When Mo_{i} in diamond cubic Si (neutral, 1e20 defects/cm³) is calculated with HSE06 (partly with r2SCAN force constants) + T-matrix and Boltzmann transport (remark: the same calculation in r2SCAN missed its lab check; from a small supercell, whose images affect the defect strongly), the lattice thermal conductivity (LTC) at T = 200 K is 102 W/mK, the lattice thermal conductivity (LTC) at T = 400 K is 57.5 W/mK and the lattice thermal conductivity (LTC) at T = 600 K is 41.7 W/mK.
We ran transition-state theory on r2SCAN+rVV10 on the reaction Ru(EtCp)2 → C14H17Ru* + H* (by C-H scission, on the surface's metal atoms; Ru(EtCp)2 = bis(ethylcyclopentadienyl)ruthenium) at a full inhibitor layer of hexanethiol (bound by HexSH → C6H13S* + ½ H2; 5.6 per nm²) on clean TiN (100) facet (1.78 nm² cell, gas at 10 Pa) (remark: not checked against measurements; from a constrained structure, not a true saddle; its electronic state is in doubt; with estimated vibrations) and found that its Arrhenius Ea of the reaction from the adsorbed state at 250 °C is 6.82 eV, its log10 of the pre-exponential factor for the reaction from the adsorbed state in s⁻¹ at 250 °C is 13.5 and its common logarithm of the forward reaction rate coefficient (per second, from the adsorbed state) at 250 °C is -52.2.
When gaseous MoHCl2 (name: dichlorohydridomolybdenum) is calculated with ωB97X-D3(BJ), the d(Mo–H) is 1.691 Å, the r(Mo-Cl) (center to ligand) is 2.243 Å, the Cl–Mo–Cl interatomic angle is 126 deg, the smallest Cl–Mo–H bond angle is 111 deg and the largest Cl–Mo–H bond angle is 112 deg.
We ran hybrid DFT (HSE06) on Mo_{i} in 4H-SiC (space group P6_3mc, no. 186) (net spin 1 μB at charge +1 and 0 μB at charge 0) (remark: such barriers missed their lab check, and real ones can be far lower) and found that its classical electron trapping barrier from configuration-coordinate potential energy curves, defect charge +1 before capture is 0.81 eV, its electron capture barrier from Marcus theory (initial charge state +1) is 0.49 eV and its Marcus barrier for hole capture in charge state 0 is 1.52 eV.
When a free pair of neutral calcium and zirconium atoms (lowest electronic state found, relative to the separate atoms) is calculated with scalar-relativistic ωB97M-V (remark: not checked against measurements), the V(r = 0.25 Å) is 8557.5 eV, the V(r = 0.3 Å) is 5645.6 eV, the V(r = 0.35 Å) is 3932.8 eV, the V(r = 0.4 Å) is 2717.1 eV, the V(r = 0.45 Å) is 1934.0 eV and the V(r = 0.5 Å) is 1423.6 eV.
When the gas-phase reaction MoO2Br2 + Si(OH)(NH2)3 → MoO(OSi(NH2)3)(OH)Br2 (second reactant: a molecular model of a silanol on nitride; surface modeled: silicon nitride) is calculated with PBE0-D3(BJ)//ωB97X-D3(BJ) (remark: not checked against measurements; another of the model's groups binds in the highest saddle, which may lie too low; part of the path wasn't followed, so the barrier may be higher), the enthalpy of the singlet transition state relative to the separated reactants at 298 K is 7.6 kJ/mol.
When a B atom (bonded to 3 Br, and to O of the surface) of intact adsorbed BBr3 on (0001)-oriented α-Al2O3 with its surface hydroxylated to 15.3 bridging OH per nm² (coverage 0.73 per nm²) is calculated with r2SCAN ΔSCF on r2SCAN+rVV10 geometries (remark: its lab check passed, but had no case like this; a bond of the surface opens), the B 1s core ionization energy (relative to the vacuum level of the surface with no adsorbate, calibrated using one experimental peak) is 196.95 eV.
When a free-standing TiO2(100) thin film (rutile, P42/mnm, 6 cation layers) (at +2% biaxial strain, bare) is calculated with r2SCAN on r2SCAN+rVV10 geometries (remark: not checked against measurements; these methods wrongly put other TiO2 phases below rutile), the energy relative to the bulk rutile (P42/mnm) phase without strain is 276.6 meV per cation and the energy of the equally strained crystal that it was cut from relative to the bulk rutile (P42/mnm) phase without strain is 23.7 meV per cation.